Simulation summary

triclinic HgGaI3Br (space group P-1, #2) by optB86b-vdW => theoretical density 5.46 g/cm3
tetragonal Rb5AuSn4 (space group I-4, #82) by r²SCAN => theoretical density 4.14 g/cm3, energy above the lowest-energy combination of other phases 39 meV per atom, energy of cohesion 2.35 eV atom⁻¹